Formula, Space group, Case, Method, Mean radial displacement of the defect's first coordination shell (positive outward) [Å], Largest host-atom relaxation distance [Å]
hexagonal AuCu6Sn5, #187, "neutral Au_Sn center (site 3 of 3), 36-atom simulation cell", r²SCAN, -0.090, 0.276